Simulation summary

Q: What does r2SCAN+rVV10 give for the etch step (*N)3Si(NH2) + HF(g) → (*N)2SiF(NH2) + *NH (HF breaking the Si-N back bond) on β-Si3N4(10-10) with 4.5 NH2 and 4.5 NH per nm² (1.32 nm² cell) (remark: charges from the smooth valence density)?
A: The transition-state Bader charge summed over all atoms of the incoming gas is -0.25 e and the sum of the Bader charges of the atoms from the gas phase (products adsorbed) is -0.39 e.